| Compound | Space group | System | Functional | Result | lab value |
|---|---|---|---|---|---|
| Ba3H5I | P-6m2 | - | r²SCAN+rVV10 | magnetic moment 0.00 μB/atom | - |
| MgCa2O3 | P-3m1, #164 | Mg_{i} | r²SCAN, against HSE06's band edges | min(ET − EV, EC − ET) for the deepest defect level 0.64 eV | - |
| M-TaNdO4 | - | - | r²SCAN | enthalpy of formation -3.50 eV atom⁻¹ | - |
| MnLi2F4 | C2/c, #15 | v_{Mn}[0] | r²SCAN+U | vacancy-induced change in total magnetic moment -7 μB | - |
| Lu2Hf2O7 | C2/m | (110) surface | r²SCAN | γ_surf 1.35 J/m^2 | - |
| antiperovskite Ca3SnO | Pm-3m | - | r²SCAN+rVV10 | compression modulus 62 GPa | - |
| Ni3Fe2 | Cmmm, #65 | - | r²SCAN | volume per atom 11.0 A^3/atom | - |
| Ir3CoSr4O12 | P-1, #2 | v_{O}[0] | r²SCAN | vacancy-induced change in total magnetic moment -2.05 μB | - |
| kesterite ZnCu2SiS4 | I-4, #82 | - | the study of doping limits (r²SCAN, against HSE06's band edges) | p-type dopability limit above the valence band edge 0.32 eV; n-type doping limit below the CBM 1.58 eV; lower of the n-type and p-type doping limits 0.32 eV | - |
| CaHfTeO6 | P312 | - | r²SCAN | mass density 6.00 g cm⁻³; energy relative to the most stable decomposition products 32 meV/atom; cohesive energy per atom 5.63 eV atom⁻¹ | - |
| AgY4S2 | I4/mmm, #139 | - | r²SCAN | magnetic moment 0.00 μB/atom | - |
| LaCu6 | P21/c | - | r²SCAN | compression modulus 105 GPa | - |
| VFeO4-IV | - | - | HSE | theoretical band-gap energy 2.93 eV | VFeO4 (phase I, P-1): band gap 2.1 eV |
| CuTeSe | P213 | - | r²SCAN+rVV10 | enthalpy of formation -0.08 eV atom⁻¹ | - |
| Pd20Te7 | R-3 | - | r²SCAN | volume per atom 17.2 A^3/atom | - |
| Ni2ZnO4(1 2 1) surface | I4_1/a, #88 | - | r²SCAN | γ_surf 1.42 J/m^2 | - |
| Al2Ti5C3 MAX phase | - | Se_{i} | r²SCAN | Se-induced change in net cell magnetic moment (one atom added) 0.00 μB | - |
| VCa3N3(2 0 1) surface | Cmcm, #63 | - | r²SCAN | γ_surf 1.22 J/m^2 | - |
| CaNiAl4 | Pmma | - | r²SCAN | mass density 3.28 g cm⁻³; cohesive energy per atom 3.97 eV atom⁻¹; N(EF) 0.215 per eV per atom | - |
| double perovskite CrCa2SbO6 | - | - | r²SCAN+U | theoretical Eg (direct) 2.29 eV | - |
| spinel Sc2ZnO4 | - | - | HSE06 with spin-orbit coupling where it matters, over all directions | electron band mass 0.46 m_e | - |
| AlAgP2Se6 | C2, #5 | - | r²SCAN+D4 | mass density 4.70 g cm⁻³; energy relative to the most stable decomposition products -40 meV/atom | - |
| Al24AgTi7 | P4/mmm, #123 | - | r²SCAN | magnetic moment 0.00 μB/atom | - |
| Sr4LaO10B3 | Cm, #8 | - | r²SCAN | compression modulus 92 GPa | - |